Simulation summary

Formula & System & Method & Remark & Reaction energy of ligand uptake [eV] \\
\hline
SnF4(001) & reaction Sn* + F* + CF3COOH(g) → Sn(CF3COO)* + HF(g) at a top Sn atom (originally bonded to 6 F), 1.65 nm² cell & rev-vdW-DF2//r2SCAN+rVV10 & not checked against measurements & 0.11 \\
bare NiO(100) & reaction NiCl2(NH3)* + NH3(g) → NiCl2(NH3)2* at a top Ni atom (originally bonded to 5 O), 1.38 nm² cell & RPBE//r2SCAN+rVV10 & not checked against measurements & -0.16 \\
ScF3(100) at its sixfold site & reaction ScBr* + F* + HBr(g) → ScBr2* + HF(g) at a top Sc atom (originally bonded to 6 F), 1.62 nm² cell & HSE06-D3(BJ)//r2SCAN+rVV10 & not checked against measurements & -0.01 \\
(100) AgCl & reaction Ag* + DME(g) → Ag(DME)* (DME = 1,2-dimethoxyethane) at a top Ag atom (originally bonded to 4 Cl), periodic surface cell, 1.81 nm² in area & RPBE//r2SCAN+rVV10 & not checked against measurements; the whole slab distorted, so it may not be the real surface & 0.41 \\
fluorinated monoclinic HfO2(-111), with 18.3 F per nm² & reaction Hf* + F* + Zn(C2H5)2(g) → Hf(C2H5)* + ZnF(C2H5)(g) at a top Hf atom (originally bonded to 6 F; already out on the surface, 6.3 Å from its lattice site), in a rebuilt form of the surface, 1.31 nm² cell & RPBE//r2SCAN+rVV10 & not checked against measurements; the surface has many rebuilt forms, and lower ones may exist; the surface is metastable, as it has a lower form & 1.22 \\
(10-14) MnCl2 & reaction Mn* + N2H4(g) → Mn(N2H4)* at a top Mn atom (originally bonded to 5 Cl), periodic surface cell, 1.58 nm² in area & rev-vdW-DF2//r2SCAN+rVV10 & not checked against measurements & -1.04 \\
chlorinated m-HfO2(-111), Cl areal density 9.2 × 10¹⁴ cm⁻² & reaction Hf* + Cl* + Hacnac(g) → Hf(acnac)* + HCl(g) (acnac = 4-iminopent-2-en-2-olate) at a top Hf atom (originally bonded to 4 O and 3 Cl), periodic surface cell, 1.31 nm² in area & rev-vdW-DF2//r2SCAN+rVV10 & not checked against measurements; includes the strain of a crowded layer; may include a rearrangement of the surface & -1.46 \\
CaF2(111) & reaction CaBr* + F* + SiBr4(g) → CaBr2* + SiFBr3(g) at a top Ca atom (originally bonded to 7 F), 1.52 nm² cell & HSE06-D3(BJ)//r2SCAN+rVV10 & not checked against measurements; a state may be metastable & -0.73 \\
hexacoordinate site on the (01-12) face of GaF3 & reaction Ga(OCH3)* + F* + Si(CH3)3(OCH3)(g) → Ga(OCH3)2* + SiF(CH3)3(g) at a top Ga atom (originally bonded to 6 F), periodic surface cell, 2.01 nm² in area & r2SCAN+rVV10 & not checked against measurements; a state may be metastable & -0.58 \\
NiCl2(10-14) + 1 NiCl2 unit & reaction Ni* + Cl* + CH3OH(g) → Ni(OCH3)* + HCl(g) at the added Ni atom (originally bonded to 4 Cl), periodic surface cell, 1.44 nm² in area & HSE06-D3(BJ)//r2SCAN+rVV10 & not checked against measurements & 0.40 \\
bare (010) face of beta-phase Ga2O3 & reaction GaCl3* + en(g) → GaCl3(en)* (en = ethylenediamine) at a top Ga atom (originally bonded to 3 O), periodic surface cell, 1.37 nm² in area & ωB97M-V//r2SCAN+rVV10 & not checked against measurements; a state may be metastable; the surface is metastable, as it has a lower form & -2.03 \\
(111) CdF2 & reaction Cd* + F* + HI(g) → CdI* + HF(g) at a top Cd atom (originally bonded to 7 F), periodic surface cell, 1.50 nm² in area & HSE06-D3(BJ)//r2SCAN+rVV10 & not checked against measurements & -1.48 \\
amorphous ZrF4 (a-ZrF4) & reaction Zr(NMe2)* + F* + Ga(NMe2)3(g) → Zr(NMe2)2* + GaF(NMe2)2(g) at a top Zr atom (originally bonded to 6 F), periodic surface cell, 1.39 nm² in area & r2SCAN+rVV10 & not checked against measurements; a state may be metastable; one site of one small amorphous model & 0.42 \\
fluorinated (0001)-oriented alpha-phase Al2O3, fluorine areal density 10.2×10¹⁴ cm⁻² & reaction Al(acnac)* + F* + Hacnac(g) → Al(acnac)2* + HF(g) (acnac = 4-iminopent-2-en-2-olate) at a top Al atom (originally bonded to 3 F and 3 O), surface: rebuilt, cell area: 1.37 nm² & RPBE//r2SCAN+rVV10 & not checked against measurements; the surface has many rebuilt forms, and lower ones may exist & 0.55 \\
fluorinated Y2O3(111) surface of the bixbyite phase at a F coverage of 3.1 nm⁻² & reaction Y* + PMe3(g) → Y(PMe3)* at a top Y atom (originally bonded to 3 O and 3 F), periodic surface cell, 1.94 nm² in area & r2SCAN+rVV10 & not checked against measurements; a state may be metastable & -0.74 \\
(111) surface of β-PbF2 & reaction Pb* + F* + H(Me2amd)(g) → Pb(Me2amd)* + HF(g) (Me2amd = N,N'-dimethylacetamidinate) at a top Pb atom (originally bonded to 7 F), periodic surface cell, 1.35 nm² in area & HSE06-D3(BJ)//r2SCAN+rVV10 & not checked against measurements; may include a rearrangement of the surface & 0.88 \\
fluorinated anatase TiO2(101), with 10.3 F per nm² & reaction Ti(Me2amd)2* + F* + H(Me2amd)(g) → Ti(Me2amd)3* + HF(g) (Me2amd = N,N'-dimethylacetamidinate) at a top Ti atom (originally bonded to 4 O and 2 F), periodic surface cell, 1.16 nm² in area & RPBE//r2SCAN+rVV10 & not checked against measurements; a state may be metastable; crowded by its periodic images & 1.93 \\
(111) SrF2 & reaction Sr(OiPr)* + F* + iPrOH(g) → Sr(OiPr)2* + HF(g) at a top Sr atom (originally bonded to 7 F), periodic surface cell, 1.29 nm² in area & RPBE//r2SCAN+rVV10 & not checked against measurements & 1.20 \\
YF3(010) + 1 YF3 unit & reaction Y* + F* + HCl(g) → YCl* + HF(g) at the added Y atom (originally bonded to 6 F), periodic surface cell, 1.66 nm² in area & r2SCAN+rVV10 & not checked against measurements & 0.03 \\
(10-10) LaCl3 & reaction La* + Cl* + CH3SH(g) → La(SCH3)* + HCl(g) at a top La atom (originally bonded to 8 Cl), periodic surface cell, 1.96 nm² in area & ωB97M-V//r2SCAN+rVV10 & not checked against measurements & 0.45 \\
amorphous HfOF2 & reaction Hf(NH3)* + NH3(g) → Hf(NH3)2* at a top Hf atom (originally bonded to 6 F), 1.39 nm² cell & rev-vdW-DF2//r2SCAN+rVV10 & not checked against measurements; a state may be metastable; one site of one small amorphous model & -1.23 \\
(10-14) FeCl2 & reaction Fe(CH3)* + Cl* + CH4(g) → Fe(CH3)2* + HCl(g) at a top Fe atom (originally bonded to 5 Cl), periodic surface cell, 1.50 nm² in area & rev-vdW-DF2//r2SCAN+rVV10 & not checked against measurements; another spin state is close in energy; includes a rearrangement of the surface; its electronic state is in doubt & 1.02 \\
(-111) HfF4 & reaction Hf(acac)3* + F* + Hacac(g) → Hf(acac)4* + HF(g) at a top Hf atom (originally bonded to 6 F), periodic surface cell, 1.78 nm² in area & rev-vdW-DF2//r2SCAN+rVV10 & not checked against measurements; a state may be metastable; crowded by its periodic images & 0.58 \\
(01-12) InF3 & reaction In* + F* + H2O(g) → In(OH)* + HF(g) at a top In atom (originally bonded to 6 F), periodic surface cell, 1.17 nm² in area & ωB97M-V//r2SCAN+rVV10 & not checked against measurements & 0.06 \\
(01-12) FeF3 at the fivefold site & reaction Fe* + F* + SiCl4(g) → FeCl* + SiFCl3(g) at a top Fe atom (originally bonded to 5 F), periodic surface cell, 1.33 nm² in area & HSE06-D3(BJ)//r2SCAN+rVV10 & not checked against measurements; a state may be metastable & -0.43 \\
fluorinated (110) face of rutile-phase SnO2 carrying 9.3 fluorine atoms per square nanometer & reaction Sn(OCH3)2* + F* + CH3OH(g) → Sn(OCH3)3* + HF(g) at a top Sn atom (originally bonded to 5 O and 1 F), periodic surface cell, 1.29 nm² in area & RPBE//r2SCAN+rVV10 & not checked against measurements; a state may be metastable; sensitive to the slab's thickness; the last uptake includes an O atom's return to its site & 0.25 \\
α-AlF3(01-12) at the hexacoordinated surface site & reaction Al* + F* + Al(CH3)3(g) → Al(CH3)* + AlF(CH3)2(g) at a top Al atom (originally bonded to 6 F), periodic surface cell, 1.92 nm² in area & RPBE//r2SCAN+rVV10 & not checked against measurements & 0.00 \\
bare (0001) surface of hexagonal La2O3 & reaction La(acnac)2* + Hacnac(g) → La(acnac)3* + H* (on O) (acnac = 4-iminopent-2-en-2-olate) at a top La atom (originally bonded to 6 O), periodic surface cell, 1.20 nm² in area & r2SCAN+rVV10 & not checked against measurements; a state may be metastable; crowded by its periodic images & -1.41 \\
CrF3(01-12) at its fivefold site & reaction Cr* + F* + Hhfac(g) → Cr(hfac)* + HF(g) at a top Cr atom (originally bonded to 5 F), 1.27 nm² cell & RPBE//r2SCAN+rVV10 & not checked against measurements & 0.04 \\
amorphous SiO2 with 1.4 free OH per nm² & reaction Si(SCH3)3* + CH3SH(g) → Si(SCH3)4* + H* (on O) at a top Si atom (originally bonded to 4 O), 1.45 nm² cell & rev-vdW-DF2//r2SCAN+rVV10 & not checked against measurements; a state is an ion pair, not a neutral adsorbed molecule; a state may be metastable; one patch of a glass that a learned potential made; the site is in a strained three-membered ring; the surface is metastable, as it has a lower form & 0.00 \\
(101) ZnF2 & reaction Zn(CH3)* + F* + CH4(g) → Zn(CH3)2* + HF(g) at a top Zn atom (originally bonded to 5 F), periodic surface cell, 1.32 nm² in area & r2SCAN+rVV10 & not checked against measurements; a state may be metastable & 2.22 \\
HfF4(100) + 1 HfF4 unit & reaction Hf* + F* + Ga(NMe2)3(g) → Hf(NMe2)* + GaF(NMe2)2(g) at the added Hf atom (originally bonded to 6 F), periodic surface cell, 1.52 nm² in area & RPBE//r2SCAN+rVV10 & not checked against measurements & 0.20 \\